According to r2SCAN, interstitial O in HfTa2N (P4/nmm) (remark: with one N atom pushed out of its site, sensitive to the k-mesh, with the framework broken) has a binding energy of an extra oxygen atom to the host lattice of 4.27 eV.

According to r2SCAN, a dilute B solute in AlZr4C2 (Cmcm) has an E_sol(B_C) of -0.88 eV, an enthalpy of solution of B substituting for C at the solubility limit of 0.61 eV and a volume change per B atom substituting for C of 4.1 Å^3.

At the r2SCAN level, the (001) surface of CaPtIn5 (P4/mmm) (remark: on the In side of (001), nearest to In) shows a r²SCAN barrier height E_b for dissociative chemisorption of gaseous H2 of 0.73 eV, a r2SCAN TS energy for H2 dissociation relative to the gas-phase molecule and clean surface of 0.73 eV and a H2 dissociated-state energy with the fragments next to each other (r2SCAN meta-GGA) of 0.24 eV.

According to r²SCAN+rVV10, BaGe7N10 (Pc) has a formation energy per atom of -0.35 eV/atom.

At the r²SCAN, against HSE06's band edges level, Bi_Ti in cubic TiSrO3 (Pm-3m) shows a donor transition level below the conduction band minimum of 1.00 eV, an acceptor ionization energy of 2.33 eV and a distance of the deepest charge transition level from the closer band edge of 1.00 eV.

According to r²SCAN+rVV10, I3Br (110) (P-1) has a surface energy per unit area of 0.18 J m⁻².

At the r2SCAN level, Bi2CaTe4 (0001) (R-3m) shows an IP of 5.76 eV.

At the r²SCAN+rVV10 level, C4H2O3 (P212121) shows a formation energy per atom of -0.53 eV/atom.

According to r2SCAN, SnGa4O8 (C2/m) has a net spin moment of 0.00 Bohr magnetons per atom.

According to r2SCAN, Al11Ba (I41/amd) has a net spin moment of 0.00 Bohr magnetons per atom.

At the r2SCAN level, NiMnP (11-21) (P-62m) (remark: on the NiP side of (11−21), N next to Mn, H to Mn and Ni) shows a dissociation barrier of adsorbed NH3 (r2SCAN) of 1.34 eV, a r²SCAN barrier height E_b for dissociative chemisorption of gaseous NH3 of 0.26 eV and a r2SCAN TS energy for NH3 dissociation relative to the gas-phase molecule and clean surface of 0.257 eV.

At the r2SCAN level, the (100) surface of ScPtAl5 (P4/mmm) shows a surface energy per unit area of 1.41 J m⁻².

At the PBEsol level, HfZrGe4 (Amm2) shows a modulus of elasticity in shear of 78 GPa and an E-modulus of 193 GPa.

At the r²SCAN+rVV10 level, the (20-1) surface of BiAsTe3 (P21/m) (remark: may be polar) shows a surface energy per unit area of 0.28 J m⁻².

According to r²SCAN+rVV10, In2TeSe4 (I4/m) has a formation energy per atom of -0.49 eV/atom.

According to G0W0 from HSE06 with spin-orbit coupling, Zn5TeS4 (R3m) (start: HSE06) has a calculated E_gap of 1.45 eV.

At the r²SCAN+rVV10 level, SnBa4S5 (I4/m) shows a net spin moment of 0.00 Bohr magnetons per atom.

According to r2SCAN, Ag6Pt5 (C2/m) has a bulk elastic modulus of 161 GPa.

At the r2SCAN level, Sc5Rh2 (C2/c) shows a bulk elastic modulus of 83 GPa.

According to r2SCAN, Mg6Cu2In (P-62m) has a modulus of elasticity in shear of 33 GPa and an E-modulus of 81 GPa.

At the r2SCAN level, Ba7MnAl16O32 (P1) shows a density ρ of 3.94 g/cm³, an E_compound − E_competing phases of 28 meV/atom and a cohesive energy per atom of 6.21 eV/atom.

At the r2SCAN level, ZnCa5O6 (C2/m) shows a cell volume per atom of 13.1 A^3/atom.

According to r²SCAN+rVV10, La5Si3 (10-12) (P63/mcm) has a surface energy per unit area of 0.96 J m⁻².

At the r2SCAN level, Y2CaO (11-26) (R-3m) shows a surface energy per unit area of 0.72 J m⁻².